With r2SCAN meta-GGA, we obtain for an O atom (bonded to 1 In, 1 Ga and 2 Zn; 2.58 Å from the defect) at an O vacancy holding two H (charge 0; as two H on metals; the missing O was bonded to 3 In and 1 Zn; nearest metals Zn at 1.9 Å, In at 2.2 Å, In at 2.2 Å, In at 2.3 Å and Zn at 3.0 Å) in amorphous InGaZnO4 (remark: such values missed their lab check; a learned potential made the glass) a C_Q(¹⁷O) of 3.61 MHz and an EFG asymmetry parameter η of 0.21.
With LAK on r²SCAN geometries, we obtain for an O atom (bonded to 1 In and 3 Zn at 1.91 to 2.12 Å) in amorphous In-Zn-O with In:Zn = 1:2 (defect-free quenched configuration #2) (remark: such values missed their lab check; a learned potential made the glass) a C_Q(¹⁷O) of 2.11 MHz.